1. ordered Ba$_{0.5}$Ca$_{0.5}$SnO$_{3}$ [No. 123]: PW91 electron effective mass 0.17 mₑ
2. ordered In$_{0.5}$Ga$_{0.25}$Al$_{0.25}$N [No. 4], +4.5% shear, axes [100] and [010]: PET-MAD-S 1.6 (machine-learned potential) E$_{strain}$ 5.744 meV per atom, τ 3.194 GPa
3. BaBrI [No. 156]: rev-vdW-DF2 Voigt–Reuss–Hill shear modulus 5.09 GPa, E$_{Hill}$ 13.39 GPa, elastic tensor component C$_{11}$ 28.21 GPa, elastic tensor component C$_{12}$ 10.28 GPa, elastic tensor component C$_{13}$ 9.32 GPa
4. In$_{6}$AlAs$_{4}$Sb$_{3}$ [No. 44], (001)-plane biaxial strain: -1%: SevenNet-l3i5+D3(BJ) (machine-learned potential) atomic volume 30 Å^3/atom